DFT results

We ran DFT-r2SCAN on trigonal GeAs4Te7 (space group P-3m1, #164) and found that its cell volume per atom is 28.9 Å^3/atom.
When tetragonal Tb2SnTe (space group I41/amd, #141) is calculated with DFT-HSE06, the ΔHf is -1.26 eV/atom.